Computed values

Compound; Symmetry; System; Theory; Remark; Result
HfTi6SiC4; No. 187; silver atom occupying a titanium lattice site (Ag_Ti) (site 2 of 3), 1-in-24 replacement; HSE06; -; DOS within ~0.4 eV of EF 0.317 states/eV per atom
VMo4; No. 12; (100) surface, d_slab = 6.3 Å; HSE06; -; DOS within ~0.2 eV of EF 0.594 states/eV per atom
Cu; -; germanium on a lattice site (Ge_Cu), 1-in-27 replacement; LDA; doubtful: it includes the strain energy of another functional's geometry; substitutional energy -0.07 eV
NiAg5Au2In16; No. 23; -; HSE06; -; "DOS within ~0.4 eV of EF 0.333 states/eV per atom; enthalpy of mixing ΔH_mix from the Ibam end members Ag3AuIn8 and Ni3AuIn8 7.445 meV per atom"
Nb5Se2; No. 139; tantalum atom occupying a niobium lattice site (Ta_Nb) (8-fold site), 1-in-25 replacement; rev-vdW-DF2; -; DOS within ~0.4 eV of EF 0.731 states/eV per atom
HfSeTe; No. 216; (110) surface, d_slab = 11.0 Å; MS2; -; electron affinity 5.15 eV
YRh2Zn4; P42/mnm; (100) surface, 7.4 Å film; PET-OMat-S (machine-learned potential); -; specific surface energy 1.34 J m-2
Mg3BN3; No. 123; (110) surface, d_slab = 6.5 Å; HSE06; -; theoretical smallest direct gap 2.164 eV
Sc3GaAl2N6; No. 156; carbon atom occupying a nitrogen lattice site (C_N) (site 6 of 6), 1-in-18 replacement; PBEsol; -; substitutional energy 4.02 eV
WMo2S5Te; No. 156; neutral tungsten on the tellurium site (W_Te), 36-atom host supercell; r2SCANh; -; "total magnetic moment per cell 2 μB; largest on-site spin moment 1.081 μB"
Hf2TaS5Te; Cm; -; r2SCAN+D3(BJ); -; mean atomic volume 22.9 Å³ per atom
Pb2OF2; No. 137; (100) surface, d_slab = 12.3 Å; r2SCAN; -; ionization energy 6.59 eV